Calculated properties

1. orthorhombic Fe3VO6 (Pna2_1): r2SCAN+U maximum magnetic moment on an individual atom 3.90 μB, min(E_non-FM) − EFM -179 meV per magnetic atom
2. tetragonal KB3O5 (potassium triborate) (P-42_1m): r2SCAN+rVV10 volume per atom 10.8 Å^3/atom